Simulation summary

crystal & symmetry & case & theory & remark & result \\
\hline
cubic indium phosphide & F-43m, No. 216 & indium-vacancy-assisted migration of indium-site beryllium, path: the lowest for long-range travel, charge -4 & HSE & the pair may not be bound; the same calculation in r2SCAN missed its lab check & migration volume (positive if pressure raises the barrier) 9.1 Å³; slope of the migration barrier with tensile biaxial strain in the (001) plane (minimum over orientations) -60 meV/%; slope of the migration barrier with tensile biaxial strain in the (001) plane (maximum over orientations) 11 meV/%; slope of the migration barrier with tensile strain under uniaxial stress along [110] (minimum over orientations) -49 meV/%; slope of the migration barrier with tensile strain under uniaxial stress along [110] (maximum over orientations) 36 meV/% \\
a-ZrO$_{2}$ on a-Al$_{2}$O$_{3}$ & - & O vacancy (charge 0; 5.7 Å into the amorphous ZrO2 from the interface; nearest its centre are Zr at 1.8 Å, Zr at 1.9 Å and Zr at 2.1 Å) in a stack & PBEsol on HSE06 geometries & atoms' shifts narrowly missed their lab check; one small model of the interface; includes a wider rearrangement of the stack & initial-state O 1s binding-energy shift caused by the defect (one atom 3.6 Å from the defect's centre) -0.14 eV; initial-state O 1s binding-energy shift caused by the defect (one atom 3.7 Å from the defect's centre, the lower in value of 2 sorts there) -0.20 eV; initial-state O 1s binding-energy shift caused by the defect (one atom 3.7 Å from the defect's centre, the higher in value of 2 sorts there) 0.02 eV; initial-state O 1s binding-energy shift caused by the defect (one atom 3.8 Å from the defect's centre) 0.18 eV; initial-state O 1s binding-energy shift caused by the defect (one atom 3.9 Å from the defect's centre) -0.15 eV \\
O adatom on Si-terminated tetragonal WSi$_{2}$(112) at an initial F coverage of 9.6 nm⁻² & - & in-plane cell area 1.24 nm² & rev-vdW-DF2 & this method missed its lab check on clean surfaces; the surface itself rearranges; may include a further rebuilding of the surface & formation energy (against H2O(g) and H2(g)) -1.35 eV; change in adsorption energy from the clean surface (positive if weaker) -0.40 eV \\
amorphous In-Ga-Zn-O (In:Ga:Zn = 4:1:1) & - & Zn atom (bonded to 4 O; 3.85 Å from the defect) at an O vacancy (charge 0; the missing O was bonded to 3 In and 1 Zn; nearest metals In at 1.9 Å, In at 2.2 Å, Zn at 2.5 Å, In at 2.6 Å and Ga at 3.2 Å) & r²SCAN & such values missed their lab check; a learned potential made the glass & quadrupole coupling C_Q of ⁶⁷Zn -30.7 MHz; field-gradient asymmetry η 0.66 \\
fluorinated α-Al$_{2}$O$_{3}$(0001), θ(F) = 15.3 nm⁻² & - & ligand transfer F* + TiCl4 → Cl* + TiFCl3, which hands Cl to a top Al atom (originally bonded to 3 O and 3 F; already with 1 Cl in place of as many F), surface area of 1.37 nm² per cell & transition-state theory on RPBE//r2SCAN+rVV10 & r2SCAN+rVV10 missed its lab check on barriers; a higher saddle may lie on the way; a surface atom is also pulled from its site; the products lie above the transition state & log10 of the rate of crossing the barrier in s⁻¹ (from the gas at 1 Torr, per free site, 150 °C) -13.7; log10 of the rate of crossing the barrier in s⁻¹ (from the gas at 1 Torr, per free site, 250 °C) -10.6; log10 of the rate of crossing the barrier in s⁻¹ (from the gas at 1 Torr, per free site, 350 °C) -8.4 \\
Cr monomer on bare GaN(10-10) & - & - & transition-state theory on r2SCAN+rVV10 & this method missed its lab check on barriers; a lower site may have been missed; the adatom is metastable, as it's lower once it enters or rearranges the surface; assumes that the spin changes freely along the path & rate per path of hopping in the second easiest direction (25 °C) 1.9e-08 s⁻¹; rate per path of hopping in the second easiest direction (100 °C) 0.00027 s⁻¹; rate per path of hopping in the second easiest direction (250 °C) 15 s⁻¹; rate per path of hopping in the second easiest direction (400 °C) 6200 s⁻¹ \\
zb-ZnO:Mn with Mn on 4.17% of cation sites & - & fully relaxed, single Zn$_{46}$Mn$_{2}$O$_{48}$ SQS & HSE06 on r2SCAN+rVV10 geometries & this method missed its lab check & computed band gap (counting any defect levels) 1.8 eV \\
hexagonal La$_{2}$O$_{3}$(0001) + 3.3 HBr/nm² (adsorbed on the bare surface) & - & surface area of 1.20 nm² per cell & r2SCAN+rVV10 & a rebuilt layer, which a real surface needn't reach; from a provisional projection & mean Br-La ICOHP (added Br bonded to 3 La) -2.01 eV; mean Br-La bond order ICOBI (added Br bonded to 3 La) 0.34 \\
product complex of the gas-phase silylation Ta((CH3)3CN)(N(CH3)2)3 + SiH2Cl2 → Ta((CH3)3CN)(N(CH3)2)2(SiHCl2) + HN(CH3)2 & - & total electron spin 0 & ωB97X-D3(BJ) & - & entropy at 298 K and 1 bar relative to the separated reactants -177.9 J/(mol K); total Hirshfeld charge on the first reactant's atoms 0.16 e \\
gaseous SnHEt & - & name: ethylhydridotin & G0W0@ωB97X-D3(BJ)//ωB97X-D3(BJ) & not checked against measurements & binding energy of occupied level 2 (counted from the highest, with levels of like energy grouped) 10.0 eV; binding energy of occupied level 3 (counted from the highest, with levels of like energy grouped) 12.6 eV; binding energy of occupied level 4 (counted from the highest, with levels of like energy grouped) 12.9 eV; binding energy of occupied level 5 (counted from the highest, with levels of like energy grouped) 14.2 eV; binding energy of occupied level 6 (counted from the highest, with levels of like energy grouped) 15.2 eV; binding energy of occupied level 7 (counted from the highest, with levels of like energy grouped) 15.3 eV \\
(101) surface of α-cristobalite SiO$_{2}$ with 4.9 Q³ silanols/nm² & - & band of the Si-O stretch of O bonded to Al and Si (mixed with the Al-O stretch of O bonded to Al and Si; one mode per cell) at the reacting site before the step Al-O-H* + HfCl4 → Al-O-HfCl3* + HCl (earlier: AlMe3 monomer binds at O-H and loses Me as CH4, then H2O replaces the grafted group's Me with OH, releasing CH4 (twice)), in-plane cell area of 1.6 nm² & GGA-PBEsol & not checked against measurements & infrared intensity (per cell, field normal to the surface) 140 km/mol \\
wurtzite AlN & P63mc & Li on Al's site next to Mg on Al's site, charge 0, spin 3/2, about Cs symmetry, nucleus: Al with 4 N at 1.86 to 1.89 Å, 1.86 Å from the atom with the most spin, mean of 2 alike & HSE & - & quadrupole coupling eQVzz/h of ²⁷Al 2.12 MHz; field-gradient asymmetry η 0.81; net spin on the atom (in its Voronoi cell) -0.001 electrons; net s spin on the atom (in its PAW sphere) -0.003 electrons; net p spin on the atom (in its PAW sphere) -0.005 electrons; net d spin on the atom (in its PAW sphere) 0.004 electrons \\
cubic boron arsenide & F-43m, No. 216 & under uniaxial strain perpendicular to (110), in-plane lattice parameters fixed & GGA-PBEsol & not checked against measurements & ideal strength in uniaxial strain (first peak of the true stress) 34.0 GPa; engineering tensile strain at the peak stress 24 % \\
perovskite BaTiO3 with 4 K for Ba and 4 Ta for Ti in 8 formula units & - & one quasi-random cell, stress-free, space group Cc, pseudocubic axes a ≤ b ≤ c, single domain at 0 K and fixed strain & LDA & the same calculation in r2SCAN+rVV10 missed its lab check; the cell is polar, so this may be a frozen ferroelectric's response & mean static permittivity 85.7; static permittivity along a 107; static permittivity along b 75.0; static permittivity along c 75.0 \\
monoclinic ZrO2 & P21/c & N on O's site, on the O site with 4 Zr neighbours at a mean 2.21 Å, net spin 1 μB at charge 0 and 0 μB at charge -1, in a metastable form at charge 0 & HSE & one charge is never the lowest (negative U); such energies were too low in their lab check & vertical emission energy if radiative (electron capture at charge 0) 2.61 eV; vertical photoionization energy (electron release from charge -1) 4.93 eV \\
phosphorus-doped oxide (PSG) with 1 P per 8 Si (Si$_{32}$P$_{4}$O$_{74}$ cell) & - & reaction Si-O + H2S → Si-SH + H-O of one molecule with one Si-O bond, scission of a representative 1.62 Å bond, with 4 O around the attacked silicon and 2 Si subtending 141° at the leaving oxygen & r2SCAN on r2SCAN+rVV10 geometries & barely checked against measurements; the glass is a bond-switching model; other bonds change too; probably about 0.2 eV too low, to judge by coupled cluster on molecules & transition-state energy (relative to the free gas and the empty glass) 2.73 eV; activation barrier (from the molecule's lowest state beside the bond) 1.95 eV \\
Si(100)-(2×1), with one OH and one H on each dimer, and every OH on the same side of the row & - & reaction O-H* + O-GaMe2* → (O)2GaMe* + CH4 (later ligand exchange; following O-H* + GaMe3 → O-GaMe2* + CH4; the grafted Ga is bonded to one O and one OH of the surface), 1.18 nm² cell & r2SCAN+rVV10 & - & zero-point correction to the activation barrier -0.11 eV; zero-point correction to the reaction energy (to the separated products) -0.03 eV \\
AgCl(100) & - & reaction Ag* + Cl* + C2H6(g) → Ag(C2H5)* + HCl(g) at a top Ag atom (originally bonded to 4 Cl), surface area of 1.81 nm² per cell & HSE06-D3(BJ)//r2SCAN+rVV10 & not checked against measurements; a state may be metastable; the whole slab distorted, so it may not be the real surface & reaction energy of the ligand's uptake 2.06 eV \\
amorphous Ga2O3 & - & O atom (bonded to 3 Ga at 1.81 to 2.19 Å), defect-free, quenched sample 6 & HSE06 on r2SCAN geometries & such values missed their lab check; a learned potential made the glass & quadrupole coupling C_Q of ¹⁷O 5.76 MHz \\
reaction Ni(Me-amd)* → Ni* + Me-amd* on Ni/Si-terminated NiSi(010) (axes b < a < c) & - & Me-amd: N,N'-dimethylacetamidinate & RPBE//rev-vdW-DF2 & this method puts whole depositions too far uphill & reaction energy (each species adsorbed separately) -0.30 eV \\
baddeleyite-type hafnium oxide & - & $\mathrm{Mg_{Hf}}$–$\mathrm{W_{Hf}}$ center, charge +1, spin 1/2, about C1 symmetry, nucleus: W with 7 O at 1.80 to 2.24 Å, part of the defect, 3.7 Å from the atom with the most spin & DD-PBE0 on HSE06 geometries & this charge is never the stable one & net spin on the atom (in its Voronoi cell) -0.001 electrons \\
ZrF$_{4}$(100) in the β phase & - & ligand transfer F* + Ga(NMe2)3 → NMe2* + GaF(NMe2)2, which hands NMe2 to a top Zr atom (originally bonded to 6 F), surface area of 1.54 nm² per cell & rev-vdW-DF2//r2SCAN+rVV10 & r2SCAN+rVV10 missed its lab check on barriers; a lower path may exist; a more strongly bound state lies off this path & overall barrier (largest rise from any state to a later one, desorption included) 1.47 eV \\
clean RuAl(110) surface & - & C atom (bonded to 2 H and C, and to Ru of the surface) of intact adsorbed (2,4-dimethylpentadienyl)(ethylcyclopentadienyl)ruthenium, coverage 1.00 × 10¹⁴ cm⁻² & PBEsol ΔSCF on r2SCAN+rVV10 geometries & its lab check passed, but had no case like this; partly dissociated, with a bond stretched by over 18% & core-level C 1s binding energy (from the Fermi level, calibrated to one measured line) 283.98 eV \\
hexagonal titanium silicon carbide & P6$_{3}$/mmc, No. 194 & manganese diffusion by exchange with a vacancy, substitutional on the Si site, paired with V_Si & PBEsol on r2SCAN geometries & the same calculation in r2SCAN missed its lab check & activation energy of diffusion at a fixed vacancy concentration 0.87 eV \\